Within HSE06, eta-Mn$_{3}$N$_{2}$ (+3% biaxial strain in the (001) plane) is found to have a magnetic moment per atom of 0.0 Bohr magnetons per atom.